HISS gives a Ge vacancy near the interface of HfO2 on Ge(001) (0.5 Å into the Ge from interface 1, the upper (001) face of Ge against HfO2, at a site bonded to 2 Ge + 2 O, Fermi level at the VBM of Ge, against Ge) (remark: one site in one model; includes a wider rearrangement of the stack; not converged with the cell's size; not checked against measurements) a formation energy (q = -2) of 2.97 eV, a formation energy (q = -3) of 4.06 eV and a formation energy (q = -4) of 5.35 eV. RPBE at r2SCAN's lattice predicts that the F-N pair (FC–NC) in 4H-SiC in P63mc (4H polytype, charge -1, C1 symmetry, atom: the defect's N, with 3 Si as neighbours) has a largest wavenumber from the one-atom partial Hessian (rest of the lattice frozen) of 812 cm⁻¹. DD-PBE0 on HSE06 geometries predicts that a technetium-on-hafnium substitution in monoclinic hafnium oxide in No. 14 (charge -1, spin 1, about C1 symmetry, nucleus: Hf with 7 O at 2.04 to 2.25 Å, 3.39 Å from the atom with the most spin) has a local spin population from Voronoi analysis of 0.001 electrons. PBEsol ΔSCF on r2SCAN+rVV10 geometries predicts that a surface O atom (bonded to 2 H and Ge; donating an H bond to Cl, donating an H bond to O; 0.1 Å below the adsorbate-free surface's top heavy atom) beside reacted Cl2 (split into Cl (on Ge) and Cl (with no bond to the surface)) on Ge(100)(2×1) with 0.5 ML OH and 0.5 ML H paired on each dimer, with OH confined to one side of the row (coverage 0.78 per nm²) (remark: other products may be lower) has an O 1s binding energy (referenced to the vacuum level of the adsorbate-free surface, calibrated to one measured line) of 538.09 eV.